Computed values

crystal; symmetry; functional; result
ordered Mg₀.₇₅Hg₀.₂₅O; Pmn2₁, No. 31; Boltzmann equation in r2SCAN+rVV10; "share of the lattice thermal conductivity that is tunnelling between modes at 300 K by the Boltzmann equation in r2SCAN 3.00 %; ratio of the best direction's lattice thermal conductivity to the worst's at 300 K by the Boltzmann equation in r2SCAN 1.63; lattice thermal conductivity in r2SCAN with dispersion forces at 300 K in the worst direction 8.20 W/(m K); mean width of the phonons, as a share of their frequency, at 300 K by the Boltzmann equation in r2SCAN 1.10 %; mean lattice thermal conductivity at 300 K by the Boltzmann equation in r2SCAN 10.73 W/(m K)"
Ba₂S₃; I4₁md, No. 109; DD-RSH-CAM with spin-orbit coupling; calculated excess of the least direct gap over the band gap by DD-RSH-CAM 0.00 eV
Ba₃Cd₅; P6₃/mmc, No. 194; r²SCAN; "shear modulus 9 GPa; Young's modulus 25 GPa"
Ta₅Sb₄; I4/m, No. 87; r²SCAN; "shear modulus 58 GPa; Young's modulus 148 GPa"